First-principles data

compound, symmetry, theory, result
Ga2Mg2Se5, P-3m1, DD-r2SCANH with spin-orbit coupling, calculated VBM–CBM gap 1.52 eV
V4Mg2O9, C2/c, r²SCAN, D_calc 4.41 g/cm³; decomposition energy (negative if stable) 23 meV atom⁻¹